First-principles data

rev-vdW-DF2 run on the reaction Rh(EtCp)(cod)* + O* → Rh(cyclo[CH2CH2CHCHCH2CHCHCH])(EtCp)* + OH* on Rh(211) precovered with 7.9 O per nm², 1.78 nm² cell, cod: 1,5-cyclooctadiene (remark: this method missed its lab check on clean surfaces' barriers; the layer rearranges into a higher form than its reference, and a lower one may exist; it binds differently on the clean surface; the clean surface's cell may differ in width) finished: difference in gas-referenced transition-state energy between the covered and clean surfaces (covered − clean) = 2.22 eV
r²SCAN+rVV10//rev-vdW-DF2 run on the reaction N2O* → N2* + O* on Ir(111) precovered with 3.1 acac per nm², 1.61 nm² cell, acac: acetylacetonate (remark: the same calculation in rev-vdW-DF2 missed its lab check on clean surfaces' barriers; the layer has a lower arrangement that the search missed; the search may have missed a lower arrangement of the layer; the clean surface's cell may differ in width) finished: difference in gas-referenced transition-state energy between the covered and clean surfaces (covered − clean) = -0.36 eV
optB88-vdW//rev-vdW-DF2 run on loss of one H atom from adsorbed CH3OH to the Mo(110) surface, leaving CH3O* and H*, at a (CH3)3CN precoverage of 2.9 per nm², in-plane cell area 1.75 nm² (remark: the same calculation in rev-vdW-DF2 missed its lab check on clean surfaces' barriers; the clean surface's cell may differ in width) finished: difference in gas-referenced transition-state energy between the covered and clean surfaces (covered − clean) = 0.28 eV
RPBE//rev-vdW-DF2 run on the reaction CH3CH2I* → C2H5* + I* on Ru(0001) precovered with 1.9 (EtCp) per nm², 1.59 nm² cell (remark: the clean surface's cell may differ in width; further bonds break past the saddle) finished: difference in gas-referenced transition-state energy between the covered and clean surfaces (covered − clean) = 0.36 eV
r²SCAN+rVV10//rev-vdW-DF2 run on SiH3N(CH3)2* → SiH2N(CH3)2* + H* on Si-terminated C54-TiSi2(111) with preadsorbed CH3 at 8.8 nm⁻², in-plane cell area 1.36 nm² (remark: the same calculation in rev-vdW-DF2 missed its lab check on clean surfaces' barriers; the barrier may be far too high, as the path may not begin at the reactant's lowest pose; the surface itself rearranges; the layer rearranges into a higher form than its reference, and a lower one may exist; may include a further rebuilding of the surface; it binds differently on the clean surface) finished: difference in gas-referenced transition-state energy between the covered and clean surfaces (covered − clean) = 1.74 eV
rev-vdW-DF2 run on reaction Ni(dmap)2* → Ni(CH3N(CH3)CH2C(CH3)O)(dmap)* + H* on Ni/Si-terminated NiSi(111) precovered with 1.3 dmap per nm², 1.54 nm² cell, dmap: 1-dimethylamino-2-propoxide (remark: this method missed its lab check on clean surfaces' barriers; the barrier may be far too high, as the path may not begin at the reactant's lowest pose; the clean surface was searched harder than the layer) finished: difference in gas-referenced transition-state energy between the covered and clean surfaces (covered − clean) = 0.70 eV
RPBE//rev-vdW-DF2 run on reaction Co(iPr-dad)2* → Co(CH3CH(CH3)NCHCNCH(CH3)CH3)(iPr-dad)* + H* on Si-terminated CoSi2(111) precovered with 2.0 N(CH3)2 per nm², 1.49 nm² cell, iPr-dad: 1,4-diisopropyl-1,4-diazabutadiene (remark: the barrier may be too high, as the path starts above the reactants' lowest state) finished: difference in gas-referenced transition-state energy between the covered and clean surfaces (covered − clean) = 1.14 eV
rev-vdW-DF2 run on step Si3H8* → SiH3SiH2SiH2* + H* on O-precovered CsCl-type RuSi(110) (Ru/Si termination, 12.3 O nm⁻²), in-plane cell area 0.97 nm² (remark: this method missed its lab check on clean surfaces' barriers; the layer has a lower arrangement that the search missed; the surface itself rearranges; counts from the reactant's rearranged layer; the search may have missed a lower arrangement of the layer; may include a further rebuilding of the surface; the clean surface was searched harder than the layer; it binds differently on the clean surface) finished: difference in gas-referenced transition-state energy between the covered and clean surfaces (covered − clean) = 3.22 eV
rev-vdW-DF2 run on Si2H6* → SiH3SiH2* + H* on Si-terminated PtSi(011) (b < a < c) with 15.8 Si nm⁻² preadsorbed, in-plane cell area 1.58 nm² (remark: this method missed its lab check on clean surfaces' barriers; the search may have missed a lower arrangement of the layer; the clean surface was searched harder than the layer) finished: difference in gas-referenced transition-state energy between the covered and clean surfaces (covered − clean) = 0.34 eV
optB88-vdW//rev-vdW-DF2 run on reaction Ti(N(CH3)2)2Cl2* → Ti(N(CH3)2)Cl2* + N(CH3)2* on Al-terminated Al3Ti(110) precovered with 5.0 C2H5 per nm², in-plane cell area 1.4 nm² (remark: the same calculation in rev-vdW-DF2 missed its lab check on clean surfaces' barriers; the barrier may be too high, as the path starts above the reactants' lowest state; the saddle has no imaginary mode on a rigid slab; the program warned about an electronic state; the layer rearranges into a higher form than its reference, and a lower one may exist; it binds differently on the clean surface) finished: difference in gas-referenced transition-state energy between the covered and clean surfaces (covered − clean) = 3.27 eV
optB88-vdW//rev-vdW-DF2 run on reaction RhF6* → RhF5* + F* on Si-terminated MnP-type RhSi(011) (axes b < a < c) precovered with 10.1 F per nm², in-plane cell area 1.58 nm² (remark: the same calculation in rev-vdW-DF2 missed its lab check on clean surfaces' barriers; the layer has a lower arrangement that the search missed; the saddle has no imaginary mode on a rigid slab; a structure isn't fully relaxed; the surface itself rearranges; the layer rearranges into a higher form than its reference, and a lower one may exist; may include a further rebuilding of the surface) finished: difference in gas-referenced transition-state energy between the covered and clean surfaces (covered − clean) = 0.84 eV
rev-vdW-DF2 run on surface reaction of adsorbed MoBr4 with adsorbed H, giving adsorbed MoBr3 and HBr, on Si-terminated tetragonal MoSi2(112) carrying 7.3 pre-adsorbed H per nm², in-plane cell area 1.24 nm² (remark: this method missed its lab check on clean surfaces' barriers; the layer rearranges into a higher form than its reference, and a lower one may exist; only an estimate, as no saddle converged; the clean surface's value is doubtful) finished: difference in gas-referenced transition-state energy between the covered and clean surfaces (covered − clean) = 1.89 eV